First-principles data

Formula	System	Functional	Remark	C_Q(¹⁷O) [MHz]
a-InGaZnO₄ (cooling rate 3 K/ps)	O atom (bonded to 1 In, 1 Ga and 1 Zn at 1.80 to 2.02 Å), quenched sample no. 5, free of defects	r2SCAN with semicore states	such values missed their lab check; a learned potential made the glass	5.48